CdSnS3 [R3m], free-standing 2D crystal, N = 3 layers by PBE+D3(BJ) → energy of cleavage 0.48 J/m²
CaMnF4 [I4/mcm] by DFT (PBE) → largest local magnetic moment (spin contribution) 4.151 μ_B
VMoN2 [P6_3/mmc], (10-10) surface, 9.7 Å slab by DFT (r2SCAN) → work function 4.66 eV
Mg3NiC4 [Immm], (010) surface, 10.8 Å slab by DFT (PBEsol) → γ_surf 1.28 J/m²
ordered MoSe0.75Te1.25 [Pm], In atom occupying a Mo lattice site (site 4 of 4), doped with 25% indium by DFT (PBE) → mean density of states in a window of roughly ±0.4 eV centred on E_F 0.490 states/eV per atom
TiW4 [C2/m], (110) surface, 8.4 Å slab by DFT (PBE) (remark: doubtful: it includes the strain energy of another functional's geometry) → γ_surf 3.39 J/m²
PbMgSe2 [R-3m], (11-20) surface, 4.1 Å slab by DFT (PBEsol) → EA 3.05 eV
B2 NiGa [Pm-3m], neutral Ni vacancy, 32-atom cell, Ga-rich by PET-MAD-S 1.6 (machine-learned potential) → energy of formation -0.52 eV